[DFT (PBEsol)] anatase-type TiO2 with Ti-site co-doping by 1 In and 1 V per 8 formula units, lowest arrangement found, stress-free, space group Cmm2, the ideal anatase cell's axes a ≤ b (remark: the same calculation in PBEsol on the r2SCAN+rVV10 structure missed its lab check): ion-clamped dielectric constant in the a direction = 6.71, clamped-ion permittivity along the b axis = 6.36, electronic (ion-clamped) permittivity along c = 5.76
[r2SCAN meta-GGA] non-crystalline Ga-Zn oxide of metal composition Ga:Zn = 5:1, Ga atom (bonded to 4 O; 3.20 Å from the defect) at an O vacancy holding two H (charge 0; as two H on metals; the missing O was bonded to 2 Ga and 2 Zn; nearest metals Zn at 1.8 Å, Ga at 2.0 Å, Ga at 2.1 Å, Zn at 2.3 Å and Ga at 3.3 Å) (remark: not checked against measurements; a learned potential made the glass; with the core hole its sign may differ): ΔEB(Ga 1s, initial state) with respect to the pristine-film Ga average = -0.27 eV, change in the atom's initial-state Ga 1s binding energy on introducing the defect = 0.11 eV
[transition-state theory on ωB97M-V//r2SCAN+rVV10] amorphous SiO2 surface with an OH density of 4.1 nm⁻², SnCl4 adsorbed, slab cell with a surface area of 1.45 nm² (remark: not checked against measurements; one patch of a glass that a learned potential made; the slab has a lower form): molecular desorption activation energy from the local Arrhenius slope at 250 °C = 0.63 eV, decadic logarithm of the molecular desorption rate constant in s⁻¹ at 150 °C = 8.7, decadic logarithm of the molecular desorption rate constant in s⁻¹ at 250 °C = 10.1, decadic logarithm of the molecular desorption rate constant in s⁻¹ at 350 °C = 11.1, decadic logarithm of the molecular desorption rate constant in s⁻¹ at 450 °C = 11.8
[RPBE//rev-vdW-DF2] SiH2F2* on the Si-terminated hexagonal MoSi2(10-11) surface (remark: the same calculation in rev-vdW-DF2 missed its lab check): adsorption energy, with more negative values meaning stronger binding = 0.08 eV, formation energy relative to HF(g), SiH4(g) and H2(g) = -2.14 eV
[DD-PBE0] interstitial O2 molecule in amorphous In-Ga-Zn oxide (In:Ga:Zn = 1:1:4), at a site next to a void, relaxing in charge state 0 to triplet O2 with one O–Zn bond of 2.48 Å and the other O not bonded to any metal (remark: a learned potential made the glass; not checked against measurements, and a related check on crystals missed; one site in one model): transition level ε(2−/0) measured down from the CBM = 0.95 eV, transition level ε(1−/0) measured down from the CBM = 1.04 eV, transition level ε(2−/1−) measured down from the CBM = 0.86 eV
[HSEsol] monoclinic Ga2O3, point defect Li_Ga, lowest formation energy configuration for each q (remark: the supercell may bias an open shell's anisotropy; not checked against measurements): lowest principal value of the defect elastic dipole, q = -1, Fermi energy at the valence-band maximum (expansion positive) = 0.8 eV, middle of the three eigenvalues of the elastic dipole P, charge state q = -1, Fermi level pinned at the VBM, P > 0 for expansion = 1.0 eV, largest eigenvalue of the defect force-dipole tensor at charge -1, with the Fermi level at the valence band edge (positive when the defect expands the lattice) = 2.7 eV
[r2SCAN+rVV10] amorphous hydrogenated silicon carbonitride (a-SiCN:H) containing 21 at.% hydrogen (Si46N32C26H28 model), reaction Si-C + H2O → Si-OH + H-C of one molecule with one Si-C bond, at one 1.92 Å bond picked as typical, with the attacked Si bonded to 1 H, 1 N and 2 C, and the leaving C to 4 Si at angles of 97°, 111° and 119° to the bond (remark: not checked against measurements; the glass is a bond-switching model; this glass's gap and easiest reactions may be those of defects): pre-reactive complex energy relative to the separated reactants (free molecule and empty glass) = -0.57 eV
[r2SCAN meta-GGA] a-InGaZnO4 at a low density of 5.24 g/cm³, Zn atom (bonded to 4 O; 3.14 Å from the defect) at interstitial H (charge -1; as H on metal; nearest metals Zn at 1.6 Å, Zn at 1.7 Å, Ga at 3.0 Å, In at 3.1 Å and Zn at 3.1 Å) (remark: such values missed their lab check; a learned potential made the glass; usually not the lowest form at this charge; includes a lasting rearrangement of the glass): C_Q (e²qQ/h) of ⁶⁷Zn = -16.4 MHz, asymmetry parameter of the nuclear quadrupole interaction = 0.34